DFT results

Within rev-vdW-DF2, CH3N(CH3)CH2CH2N on the Co/Si-terminated (110) surface of CoSi2 is found to have a minimum bond length from adsorbed-species nitrogen to surface cobalt of 2.27 angstrom, a minimum bond length from adsorbed-species nitrogen to surface silicon of 1.75 angstrom, a maximum C-N bond length within the adsorbate of 1.50 angstrom and an adsorbate C–C bond length of 1.53 angstrom.